Simulation summary

According to PBEsol, harmonic, BaCa2Bi2 in P-3m1 (element: Ca) has a minimum PBEsol ω_opt at Γ (< 0 if imaginary) of 54 cm-1, a GGA-PBEsol frequency of the top Gamma-point phonon excluding the LO shift of 170 cm-1, a minimum phonon wavenumber over wave vectors that double the unit cell (DFT-PBEsol, negative when imaginary) of 36 cm-1, a PBEsol frequency of the most unstable phonon mode (negative, or 0 if no mode is unstable) of 0 cm-1, an upper edge of the PBEsol phonon spectrum of 197 cm-1 and a centroid of the PBEsol phonon density of states of 101 cm-1.
At the r2SCAN+rVV10 level, Ba2YCl7 in P21/c shows a magnetization M of 0.0 Bohr magnetons per atom.
According to r2SCAN+rVV10, Zr3IrTe3 in P63/m (remark: the magnetic order is undecided) has a magnetization M of 0.0 Bohr magnetons per atom.
At the DFT-r2SCAN level, Ca2Pd3Ge4 in Cmce shows a magnetization M of 0.0 Bohr magnetons per atom.
According to DFT-r2SCAN, Tl2VO2F3 in Cm has a volume of 19 Å³ per atom.
At the DFT-HSE06 level, TcSeS in F-43m shows a theoretical E_gap of 0.6 eV.
According to DFT-r2SCAN, La2Rh3Cd4O2 in I4/mmm has a volume of 20 Å³ per atom.
According to r2SCAN+rVV10, CaAc2Te7 in Pmmn has a density of 6.80 g/cm3, a ΔE vs. competing phases of 15 meV per atom, an atomisation energy per atom of 4.12 eV per atom and an electronic DOS g(EF) of 0.15 per eV per atom.
According to an optimally tuned hybrid with spin-orbit coupling, Li3AgCr2O8 in C2/m has a theoretical E_gap of 3.3 eV.
At the DFT-r2SCAN level, LiCaGa in Pnma shows a hyperbolic bandwidth of 0.00 eV, a C* (CIE L*C*h) of 3, a CIELAB lightness of 82, a red–green coordinate a* of 0.00, a colour coordinate b* of -3 and a lowest principal plasma energy of 1.81 eV.
At the a learned potential, Reuss's bound at 300 K, on a structure that the potential relaxed and DFT didn't level, Pt2AlSbO8 in Imm2 shows a Reuss bulk modulus at room temperature from a machine-learning interatomic potential of 244.1 GPa.
At the DFT-r2SCAN level, Pb2HgBr6 in P-1 shows an electron density-of-states effective mass of 1.00 m_e, a smallest principal value of the conduction-band effective mass tensor of 0.70 m_e, an electron effective mass in the heaviest direction of 2.42 m_e, a vertical energy gap from the conduction band edge to the next band up of 1.13 eV, a valence-band DOS effective mass of 2.46 m_e and a lowest hole effective mass in any crystal direction of 0.89 m_e.
At the DFT-HSE06 level, Cu2Ga3Se4Br3 in Pm shows a theoretical E_gap of 1.8 eV.
According to AMSET (r2SCAN's bands fitted to HSE06's, with spin-orbit coupling), olivine Mg2GeO4 (temperature: 300, bands: hse06, carriers: electrons, doping: 19) has a μe (AMSET, 300 K) of 148 cm² V⁻¹ s⁻¹, a second-best-axis μn at room temperature computed with AMSET of 144 cm² V⁻¹ s⁻¹, a Fröhlich scattering fraction for electrons in the impurity-free crystal at room temperature of 98 %, a polar optical phonon scattering rate of electrons in the pure crystal at room temperature of 29.2 per ps, a μe (n = 10¹⁹ cm⁻³, 300 K, AMSET) of 81 cm² V⁻¹ s⁻¹ and an AMSET n-type conductivity at room temperature for n = 10¹⁹ cm⁻³ of 130 S/cm.
At the DFT-HSE06 level, Cd6Ti6O17(TeO3) in P1 shows a theoretical E_gap of 3.9 eV.
According to anisotropic Eliashberg theory in r2SCAN, Th2Tc3Ga in Cmcm has a Tc within anisotropic Migdal-Eliashberg theory at the r2SCAN level of 6.5 K.